Simulation summary

With hybrid DFT (HSE06), we obtain for an O vacancy decorated with 2 H near the interface of amorphous SiO2 on amorphous InGaZnO4 (model no. 2) (within non-crystalline SiO2, 5.7 Å from interface no. 2) (remark: one site in one model; the passivant doesn't stay bonded at the defect; includes a wider rearrangement of the stack; an unsure charge correction; this method missed its lab check) a transition level above valence band of amorphous InGaZnO4 (+4/0) of 2.21 eV.